{"formula": "ZnC6O3NH14Cl", "sg": "P-1", "xc": "r2SCAN+rVV10", "magnetic moment [μB per atom]": 0.0}
{"formula": "NaRh4As12", "sg": "Im-3", "xc": "GGA-PBEsol", "magnetic moment [μB per atom]": 0.0}
{"formula": "Mo2SeS3", "sg": "P2_1/m", "xc": "r2SCAN+rVV10", "magnetic moment [μB per atom]": 0.0}
{"formula": "Cu2CdS2", "sg": "P-3m1", "xc": "r2SCAN+rVV10", "magnetic moment [μB per atom]": 0.0}
{"formula": "Ca8Y7Bi8GaSe32", "sg": "Cm", "xc": "HSEsol", "magnetic moment [μB per atom]": 0.0}
{"formula": "Fe3Pt7", "sg": "P4/mmm", "xc": "r²SCAN", "magnetic moment [μB per atom]": 0.0}
{"formula": "Ba8SrAg6", "sg": "R-3", "xc": "r²SCAN", "remark": "the magnetic order is undecided", "magnetic moment [μB per atom]": 0.1}
{"formula": "ZnGa", "sg": "Cmcm", "xc": "r²SCAN", "magnetic moment [μB per atom]": 0.0}
{"formula": "Tl4Au6Se5", "sg": "P-62c", "xc": "r²SCAN", "magnetic moment [μB per atom]": 0.0}
{"formula": "K24Ag7FeF48", "sg": "P-1", "xc": "r²SCAN", "remark": "the magnetic order is undecided", "magnetic moment [μB per atom]": 0.1}
{"formula": "Ba2InBi3", "sg": "Pnma", "xc": "r²SCAN", "magnetic moment [μB per atom]": 0.0}
{"formula": "Pu2In3Bi3", "sg": "Pmmm", "xc": "r²SCAN", "magnetic moment [μB per atom]": 0.0}